CdMgGe2As4 (I-4, #82), neutral Ge-on-Mg antisite, 32 atoms/cell; PBEsol; theoretical HOMO-LUMO gap 0.000 eV
AlGaIn2N4 (I-4, #82), Cd incorporated on the Ga sublattice, substitution level 1/4; HSE06+D4; theoretical HOMO-LUMO gap 0.000 eV; maximum atom-resolved spin moment 0.200 Bohr magnetons
InAlN2 (P3m1), S substituting for N (next to 4 In), 25% S; HSE06 (remark: doubtful: the moment doesn't fit the electron count, so bands are partly filled on this k-mesh); theoretical HOMO-LUMO gap 0.000 eV; net spin magnetisation per cell 0.509 Bohr magnetons; maximum atom-resolved spin moment 0.125 Bohr magnetons
Al4GaAs4Sb (Cm, #8); LDA; theoretical HOMO-LUMO gap 0.086 eV